Calculated properties

When the reaction CH3* + H* → CH4(g) (recombinative desorption) at an adatom and the nearest rest atom (N-CH3 and In-H) on otherwise H-covered InN(0001)-2×2 with N adatoms (1.30 nm² cell) is calculated with rev-vdW-DF2//r2SCAN+rVV10 (remark: not checked against measurements), the reaction energy with products still adsorbed is 1.15 eV.
When NH2 adsorbed on Rh(111) precovered with 3.0 PF3 per nm² (1.01 nm² cell) is calculated with optB88-vdW//rev-vdW-DF2 (remark: the same calculation in rev-vdW-DF2 missed its lab check on clean surfaces), the ΔE_form (ref. NH3(g) and H2(g)) is -0.56 eV and the change in E_ads with respect to the pristine surface (positive = less strongly bound) is -0.08 eV.
We ran PBEsol at r2SCAN's lattice on a Sc–S defect pair (Sc_Ga–S_N) in α-gallium mononitride (+1 charge state, C_3v configuration) and found that its ⟨d(S–Ga)⟩ over 3 Ga neighbors of the defect S is 2.250 Å.
We ran binary-encounter-Bethe (BEB) theory on G0W0 levels//ωB97X-D3(BJ) on gaseous SiMe3(OCH2CF3) (name: trimethyl(2,2,2-trifluoroethoxy)silane) (remark: not checked against measurements) and found that its position of the maximum in the electron ionisation cross-section is 86 eV.
We ran LAK on r2SCAN geometries on an O atom (bonded to 4 In; 3.40 Å from the defect) at an O vacancy (charge +2; the missing O was bonded to 2 In and 1 Ga; nearest metals Ga at 2.1 Å, In at 2.2 Å, In at 2.3 Å, In at 3.1 Å and Zn at 3.4 Å) in amorphous In-Ga-Zn oxide (In:Ga:Zn = 3:1:1) (remark: such values missed their lab check; a learned potential made the glass) and found that its NQCC C_Q for ¹⁷O is 2.68 MHz.
We ran LAK on r2SCAN geometries on an O atom (bonded to 4 Zn; 3.17 Å from the defect) at an O vacancy holding one H (charge -1; as H on metal; the missing O was bonded to 3 In and 1 Zn; nearest metals Zn at 1.8 Å, In at 1.9 Å, Zn at 2.0 Å, In at 2.8 Å and In at 3.7 Å) in In-Zn-O in the amorphous phase (In:Zn at. ratio 1:3) (remark: such values missed their lab check; a learned potential made the glass; it may ionize in a larger cell; metals trap two of the electrons, and in HSE06 such forms are almost never as stable as charge +1; includes a lasting rearrangement of the glass) and found that its NQCC C_Q for ¹⁷O is 1.70 MHz.
When the reaction Si3H8* → SiH3SiH2* + SiH3* on Si-terminated TaSi2(10-12) precovered with 7.9 CH3O per nm² (lateral cell area: 1.53 nm²) is calculated with rev-vdW-DF2 (remark: this method missed its lab check on clean surfaces' barriers; the surface itself rearranges; the layer rearranges into a lower form than its reference; an adsorbed state may be short-lived; it may split as it lands; the layer has a lower arrangement that the search missed; counts from the reactant's rearranged layer; the top may be too high, as its layer is in a higher form than the reactant's; the search may have missed a lower arrangement of the layer; may include a further rebuilding of the surface; getting through the layer probably has a higher barrier; only an estimate, as no saddle converged), the energy barrier for the surface reaction from the adsorbed initial state is 1.51 eV.
We ran HSE06//r2SCAN+rVV10 on Pd/anatase TiO2(101) (single adatom, bare surface) (remark: the same calculation in r2SCAN+rVV10 missed its lab check on barriers) and found that its E_a for hopping along the fast-diffusion direction is 0.020 eV and its second-lowest directional hopping barrier for surface diffusion is 0.020 eV.
We ran PBEsol ΔSCF on r2SCAN+rVV10 geometries on a Cl atom (bonded to 3 Ti of the surface; one of 2 alike) of reacted HfCl4 (split into Cl2Hf (on Ti) and 2 × Cl (on Ti)) on clean Ti(0001) (surface coverage 0.84 nm⁻²) (remark: its lab check passed, but had no case like this; other products may be lower) and found that its Cl 2p3/2 BE (vs. E_F, one-point calibration to experiment) is 199.62 eV.
When a rocksalt (RS) ZnO supercell with 4.17 substitutional Na atoms per 100 cation sites and 2.08 compensating vacancies per 100 O sites (unstressed, disorder represented by a single Zn46Na2O47 quasirandom cell) is calculated with r2SCAN (remark: not checked against measurements), the unit-cell dimension a is 4.277 Å.
When the band of the Hf-O stretch of OH bonded to Hf and two La (mixed with the skeletal bend at La bonded to eight O; one mode per cell) at the reacting site before the step O-HfCl3* + H2O → O-HfCl2(OH)* + HCl (earlier: HfCl4 binds at O-H and loses Cl as HCl) on hydroxyl-terminated hexagonal La2O3(0001) with a surface OH density of 10.0 nm⁻² (A_cell = 1.2 nm²) is calculated with r2SCAN+rVV10 (remark: not checked against measurements; one of several forms of this termination), the IR intensity per cell with the field normal to the surface is 2.0 km/mol.
We ran r2SCAN with half a core hole on an O atom (neighbours Zn at 2.00 Å (which has 4 O), In at 2.18 Å (6 O), In at 2.22 Å (6 O), In at 2.25 Å (5 O)) in In-Ga-Zn oxide (amorphous, 5:1:3 metal atomic ratio) (defect-free quenched configuration #5, spectral broadening 1 eV, measured ZnO peak used as the energy calibration standard) (remark: not checked against measurements; a learned potential made the glass) and found that its O K-edge σ_abs at peak 1 of 2 is 0.83 Mb and its O K-edge XANES peak height (absolute cross section, 2nd of 2 peaks) is 1.17 Mb.
When the aqueous cleavage of the Si-O bond of Si(OSiH3)(OH)2-OH (a cluster model of SiO2) by OH⁻ (3 further explicit waters, etchant at 1 mol/L, associative path) is calculated with DLPNO-CCSD(T)/CBS//B3LYP-D4 plus ωB97M-V/SMD solvation (remark: this method missed its lab check), the ΔG‡ at 25 °C (maximum rise in G from the reactants or any prior minimum) is 56.7 kJ mol⁻¹ and the log10 of the per-bond transition state theory rate in s⁻¹ at 25 °C in 1 M etchant is 2.9.
We ran HSE06 on a Be–Be defect pair (Be_Al–Be_Al) in wurtzite aluminium nitride [P63mc] (ground-state configuration in each charge state) (remark: the pair may not be bound; its two charges lie on unlike sites or axes; not checked against measurements) and found that its (-/2-) charge transition level above the VBM is 1.86 eV, its rate of change with pressure of E_T − E_V for the (-1/-2) level is -8 meV/GPa and its pressure coefficient of the (-1/-2) transition level relative to the conduction band, as depth below the CBM is 52 meV/GPa.
When the aqueous equilibrium [Co(H2O)6]²⁺ + C7H4O3²⁻ ⇌ [Co(C7H4O3)(H2O)4] + 2 H2O (ligand, in any protonation state: salicylate) is calculated with PBE0-D3(BJ)/SMD//B3LYP-D4 with no outer waters (remark: the same calculation in ωB97M-V/SMD missed its lab check; the method's mean absolute error on like measurements is 10.0 log units), the decadic logarithm of the complexation constant at 25 °C is 19.2.
We ran r2SCAN on C in an interstitial site at the Si-terminated CoSi2(111)–Ru(0001) coincidence boundary (0.86 nm² of interface per solute atom, supercell with 7:13 surface cells, rotation angle 5.2°, in-plane strains in Ru of 2% and 2%) (remark: not checked against measurements; an idealized interface, with no sites tried inside the Ru; it's nearly two separate defects in one place; the conductor would break within itself first) and found that its free-surface segregation energy from its most stable form, which pushes one Co off its site into an interstice, in bulk CoSi2 (negative if bound) (solute on the Ru fracture surface) is -2.60 eV.
When a Cl–As defect pair (Cl_Te–As_Te) in sphalerite-type cadmium(II) telluride (charge 0, Cs symmetry, further mode above the host's phonon bands: the 3rd highest of 3, largest on an As with 4 Cd as neighbours) is calculated with r2SCAN (remark: the structure may be metastable in r2SCAN), the harmonic wavenumber ν̃ is 200 cm^-1.
When AlI3 adsorbed on (110)-oriented, Al/Rh-terminated RhAl after prior adsorption of 5.9 Cl atoms per nm² (lateral cell area: 1.01 nm²) is calculated with rev-vdW-DF2 (remark: this method missed its lab check on clean surfaces; an adsorbate has partly split; a ligand has nearly left the adsorbed molecule; an adsorbed state may be short-lived; it may split as it lands), the change in E_ads with respect to the pristine surface (positive = less strongly bound) is 1.05 eV.
When loss of an H atom from surface-bound Mo((CH3)3CN)2(N(CH3)2)2, leaving Mo((CH3)3CN)2(CH3NCH2)(N(CH3)2)* and H* on Mo(321) with a 7.8 O/nm² precoverage (lateral cell area: 1.67 nm²) is calculated with harmonic transition-state theory on r2SCAN+rVV10//rev-vdW-DF2 (remark: the same calculation in rev-vdW-DF2 missed its lab check on clean surfaces' barriers; the layer rearranges into a higher form than its reference, and a lower one may exist; may be too fast, as any rise to the separated fragments isn't counted), the log10(reaction probability per collision from the gas) at 300 °C, site blocking by the layer ignored is 0.0.
When H at a subsurface interstitial site of the Si/Ti-terminated TiSi(210) surface (axes b < c < a, the most weakly bound atom of an adsorbed layer of 10.3 H atoms/nm² (10 per cell), with the others left on the surface, most stable site up to 2.15 Å deep) is calculated with rev-vdW-DF2, the perpendicular height of hydrogen measured from the outermost atoms of the clean surface is -1.78 Å, the H–Ti nearest-neighbour distance is 1.94 Å, the r(H–H) to the nearest neighbouring H atom is 2.28 Å, the distance d_H–H to the nearest neighbouring H of the overlayer is 2.28 Å and the H Bader charge is -0.55 e.
We ran r2SCAN on Mg-Ge co-doped wurtzite AlN with 16.7% Mg and 16.7% Ge on the cation sites (zero stress, single Al32Mg8Ge8N48 SQS, homogeneous polarization switching via the nonpolar h-BN-like phase) (remark: the same calculation in r2SCAN+rVV10 missed its lab check; real films switch at far lower fields) and found that its theoretical intrinsic coercivity from the steepest slope of the polarization-reversal path, forward is 34.3 MV/cm and its intrinsic coercive field from the maximum slope of the switching path, backward is 33.5 MV/cm.
When single Cr atom on S-deficient freestanding monolayer 1T-ZrS2, one S atom removed from the top surface (at the highest point of the minimum-energy path through the sheet) is calculated with r2SCAN+rVV10, the h above the central plane of the sheet is 0.20 Å, the Bader charge on the Cr atom is 0.90 e and the ΔE_def(sheet) is 2.73 eV.
When a F–Cl defect pair (F_i–Cl_O) in baddeleyite (zirconium(IV) oxide) (ground-state configuration in each charge state) is calculated with r2SCAN (remark: not checked against measurements), the lowest principal value of the force dipole tensor at defect charge q = +2, Fermi level at the top of the valence band (positive when it dilates the crystal) is 8.5 eV, the middle eigenvalue of the elastic dipole tensor, charge state +2, E_F at the valence band maximum (positive for lattice expansion) is 16.5 eV and the maximum principal elastic dipole, charge +2, E_F − E_VBM = 0 (positive for expansion) is 28.7 eV.
When a surface Ru atom (bonded to 9 Ru, and to O and C of the adsorbate; level with the adsorbate-free surface's top heavy atom; one of 2 alike) beside the adsorbed product of the step W(CO)6 → W(CO)5* + CO* on clean Ru(0001) (surface coverage 0.99 nm⁻²) is calculated with r2SCAN ΔSCF on r2SCAN+rVV10 geometries (remark: its lab check passed, but had no case like this; the product may have lower forms), the Ru 3d5/2 BE (vs. E_F, one-point calibration to experiment) is 279.86 eV, the binding energy offset of the ruthenium 3d5/2 photoemission peak from the substrate's own peak is -0.14 eV, the Ru 3d5/2 initial-state shift vs. the substrate line is -0.10 eV and the Ru 3d5/2 final-state shift vs. the substrate line is -0.04 eV.
When a Ga dangling bond back-bonded to three N atoms near the interface of SiO2 on the polar faces of Al0.25Ga0.75N (0.6 Å into the Al0.25Ga0.75N from interface 1, the metal face, (0001), of Al0.25Ga0.75N against SiO2, total charge 0, reaction: among the atoms of Ga-H + H2O, a step that breaks Ga-H and O-H and forms Ga-O and H-H) is calculated with HSE06 (remark: one path at one site in one model; not checked against measurements), the E_IS − [E(neutral passivated site) + E(H2O, gas)] is -2.11 eV and the energy of the final state with respect to the neutral passivated site alone and a free H2O molecule is -1.02 eV.
When a Si–O defect pair (Si_Ga–O_P) in zinc blende gallium monophosphide (charge 0, atom: Ga with 1 O at 1.97 Å and 3 P at 2.33 to 2.45 Å, 2.0 Å from the defect) is calculated with PBEsol ΔSCF on r2SCAN geometries (remark: such values missed their lab check, which had only other elements; one k-point can split like atoms by about 0.3 eV), the Ga 2p XPS chemical shift relative to the defect-free host is 0.33 eV.
When a Ga atom (bonded to 5 O at 1.89 to 2.07 Å) in In-Ga-Zn oxide (amorphous, 3:2:1 metal atomic ratio) (quenched structure 3, no defects) is calculated with HSE06 on r2SCAN geometries (remark: such values missed their lab check; a learned potential made the glass), the gallium-71 quadrupolar coupling C_Q is 9.1 MHz.
When a Zn atom (bonded to 3 O and 1 H; to 4 O without the defect; 1.75 Å from the defect) at an O vacancy holding two H (charge 0; as two H on metals; the missing O was bonded to 1 Ga and 3 Zn; nearest metals Zn at 1.7 Å, Zn at 2.0 Å, Ga at 2.3 Å, Zn at 2.9 Å and Ga at 3.2 Å) in In-Ga-Zn oxide (amorphous, 1:3:2 metal atomic ratio) is calculated with r2SCAN (remark: not checked against measurements; a learned potential made the glass; with the core hole its sign may differ), the Zn 1s XPS binding energy shift (initial-state approximation) referenced to the mean of all Zn sites in the defect-free film is 0.22 eV and the initial-state Zn 1s core-level shift (CLS) from the same atom's binding energy in the pristine structure is 0.24 eV.
When MoI4 on silicon-terminated tetragonal MoSi2(112) with a pre-existing N(CH3)2 coverage of 4.0 per nm² (lateral cell area: 1.24 nm²) is calculated with RPBE//rev-vdW-DF2 (remark: the same calculation in rev-vdW-DF2 missed its lab check on clean surfaces; it may split as it lands; an adsorbed state may be short-lived; it binds differently on the clean surface), the change in E_ads with respect to the pristine surface (positive = less strongly bound) is 2.26 eV.
We ran CCSD(T)//ωB97X-D3(BJ) on the gas-phase dissociative electron attachment e⁻ + MgCl(OtBu) → Mg(OtBu)⁻ + Cl (remark: not checked against measurements) and found that its thermodynamic threshold energy at 0 K is 3.50 eV.
When Hf incorporated on the Al sublattice (Hf_Al) in InAl3As4 [P-43m] (chemically ordered alloy) is calculated with r2SCAN with HSE06 band edges + a polaron self-interaction correction (remark: such peaks were too low in GaN; this method missed its lab check on levels), the luminescence band maximum for radiative capture of a hole by the defect with charge 0 is 1.50 eV.
When initially clean beta-Si3N4(10-10) after adsorption of 4.5 × 10¹⁴ HBr molecules/cm² (A = 1.32 nm² per surface cell) is calculated with RPBE//r2SCAN+rVV10 (remark: a rebuilt layer, which a real surface needn't reach), the ΔV_vac relative to the unmodified surface, referenced to the bulk-like potential in the slab interior is -0.41 eV.